Simulation summary

[DFT-r2SCAN] CsGeH3 (P21/m, No. 11): density = 3.17 g/cm³, energy above competing phases = -84 meV/atom, cohesive energy = 2.53 eV/atom
[r2SCAN+U+rVV10] Cs3Mo2HBr8 (Cm): density = 4.44 g/cm³, energy above competing phases = 43 meV/atom